Formula  Space group  Functional  Result
TiCrNi14  P4/mmm  DFT-r2SCAN  average Bader volume of Ti 8.7 Å^3; average Bader volume of Cr 9.7 Å^3; average Bader volume of Ni 11.1 Å^3
C5H6N2NiO6  P-1  r2SCAN+U+rVV10  average Bader volume of Ni 8.8 Å^3; average Bader volume of C 7.6 Å^3; average Bader volume of O 15.9 Å^3; average Bader volume of N 11.6 Å^3; average Bader volume of H 2.6 Å^3
LaCo6Ge6  P6/mmm, no. 191  DFT-r2SCAN  average Bader volume of La 17.9 Å^3; average Bader volume of Co 11.9 Å^3; average Bader volume of Ge 15.4 Å^3
LiAc2PtO6  P21/c  DFT-r2SCAN  average Bader volume of Li 2.8 Å^3; average Bader volume of Pt 11.1 Å^3; average Bader volume of Ac 20.1 Å^3; average Bader volume of O 12.2 Å^3
Mg3Pd5  Pbam, no. 55  DFT-r2SCAN  average Bader volume of Mg 5.4 Å^3; average Bader volume of Pd 21.3 Å^3
Y5NiIr4  P4/mmm, no. 123  DFT-r2SCAN  average Bader volume of Y 14.0 Å^3; average Bader volume of Ni 22.1 Å^3; average Bader volume of Ir 26.4 Å^3
Gd7RuI12  R-3  r2SCAN+rVV10  average Bader volume of Gd 19.7 Å^3; average Bader volume of Ru 35.0 Å^3; average Bader volume of I 46.9 Å^3
Sr3PdPt8  R-3m, no. 166  DFT-r2SCAN  average Bader volume of Sr 16.9 Å^3; average Bader volume of Pd 19.1 Å^3; average Bader volume of Pt 20.2 Å^3
lithium yttrium iodide  C2, no. 5  r2SCAN+rVV10  average Bader volume of Li 4.2 Å^3; average Bader volume of Y 15.7 Å^3; average Bader volume of I 49.8 Å^3
Li2PbNiO4  Imma, no. 74  r2SCAN+U  average Bader volume of Li 3.2 Å^3; average Bader volume of Pb 13.1 Å^3; average Bader volume of Ni 8.9 Å^3; average Bader volume of O 13.7 Å^3
Y3Ir2Ag  P4/mmm, no. 123  DFT-r2SCAN  average Bader volume of Y 14.8 Å^3; average Bader volume of Ir 27.7 Å^3; average Bader volume of Ag 27.8 Å^3
Nb3Co5  Cmmm  DFT-r2SCAN  average Bader volume of Nb 13.5 Å^3; average Bader volume of Co 13.6 Å^3